Computed values

r2SCAN with HSE06 band edges run on BaAgSF [P4/nmm], O on the F site (remark: further charges may be stable) finished: number of unpaired electrons in the 0 charge state = 1, number of unpaired electrons in the -1 charge state = 0.00
r2SCAN with HSE06 band edges run on BaMg3(CO3)4 [R32], O vacancy defect, Wyck. 18f, x/a = 0.01, y/b = 0.22, z/c = 0.2 (remark: further charges may be stable) finished: number of unpaired electrons in the +2 charge state = 0.00, number of unpaired electrons in the 0 charge state = 0.00, number of unpaired electrons in the -1 charge state = 1
r2SCAN with HSE06 band edges run on anatase (TiO2), interstitial Cu atom (remark: further charges may be stable) finished: number of unpaired electrons in the +3 charge state = 0.00, number of unpaired electrons in the +2 charge state = 1, number of unpaired electrons in the +1 charge state = 0.00
r2SCAN with HSE06 band edges run on AgZnPO4 [P21/c], N on O's site, site 4e at 0.48 0.54 0.72 finished: number of unpaired electrons in the 0 charge state = 1, number of unpaired electrons in the -1 charge state = 0.00